Density, by material and method

TaGe2 (P6222). In the lab it is 11.392 g/cm³ (CrSi2 type, X-ray density). Calculations give 11.01 g/cm³ with PBE, 11.35 g/cm³ with r2SCANh, 11.26 g/cm³ with r2SCAN, 11.42 g/cm³ with PBEsol, 11.36 g/cm³ with r2SCAN+rVV10, 11.31 g/cm³ with HSE06, 11.21 g/cm³ with optB86b-vdW and 11.68 g/cm³ with LDA.

erniggliite (Tl2SnAs2S6). Measurements give 5.24 g/cm³ (erniggliite, X-ray density). Calculations give 5.063 g/cm³ with r2SCAN, 5.12 g/cm³ with rev-vdW-DF2, 5.22 g/cm³ with r2SCAN+rVV10, 5.276 g/cm³ with PBEsol and 4.858 g/cm³ with PBE.

NaSrBO3 (P21/c). Measurements give 3.824 g/cm³ (X-ray density, powder X-ray diffraction). Calculations give 3.86 g/cm³ with r2SCAN.

Nd2AlO3N (I4mm). In the lab it is 7.05 g/cm³ (tetragonal, experimental, not X-ray) and 7.23 g/cm³ (tetragonal, X-ray density from lattice parameters). Calculations give 7.543 g/cm³ with PBEsol, 7.27 g/cm³ with r2SCAN and 7.12 g/cm³ with PBE.

calciborite (CaB2O4) (Pccn). Measurements give 2.88 g/cm³ (calciborite, directly measured, natural mineral), 2.87 g/cm³ (calciborite, single crystal, X-ray density, X-ray diffraction) and 2.885 g/cm³ (II, high-pressure form). Calculations give 2.87 g/cm³ with HSE06 and 2.88 g/cm³ with r2SCAN.

Fe2BP3O12 (P63/m). Measurements give 3.27 g/cm³ (hexagonal, calculated from X-ray cell) and 3.263 g/cm³ (hexagonal, single crystal, calculated from X-ray cell). Calculations give 3.25 g/cm³ with r2SCAN+U.

D023 HfAl3 (I4/mmm). Experiment gives 6.31 g/cm³ (X-ray). Calculations give 6.247 g/cm³ with PBE, 6.42 g/cm³ with revTPSS, 6.609 g/cm³ with LDA, 6.33 g/cm³ with rev-vdW-DF2, 6.42 g/cm³ with r2SCAN+rVV10, 6.39 g/cm³ with r2SCAN and 6.42 g/cm³ with PBEsol.

Rb2S3 (Cmc21). In the lab it is 2.68 g/cm³. Calculations give 3.01 g/cm³ with r2SCAN+rVV10, 3.037 g/cm³ with PBEsol, 2.893 g/cm³ with r2SCAN and 2.762 g/cm³ with PBE.

La2O3 (P-3m1). Experiment gives 6.58 g/cm³, 6.48 g/cm³ (hexagonal, X-ray cell dimensions) and 6.51 g/cm³ (theoretical full density). Calculations give 6.957 g/cm³ with LDA.

Cs2SnS14 (P21/c). In the lab it is 2.92 g/cm³ (monoclinic, single crystal, X-ray density). Calculations give 2.95 g/cm³ with r2SCAN+rVV10.

α-cristobalite SiO2 (P41212). Measurements give 2.3 g/cm³ (cristobalite, listed as specific gravity). Calculations give 2.375 g/cm³ with LDA, 2.47 g/cm³ with r2SCAN+rVV10, 2.31 g/cm³ with r2SCAN0, 2.174 g/cm³ with PBE, 2.19 g/cm³ with PBE0, 2.228 g/cm³ with PBEsol, 2.192 g/cm³ with HSE06 and 2.32 g/cm³ with r2SCAN.

langbeinite (K2Mg2(SO4)3). In the lab it is 2.83 g/cm³ (langbeinite). Calculations give 2.82 g/cm³ with r2SCAN and 2.77 g/cm³ with HSE06.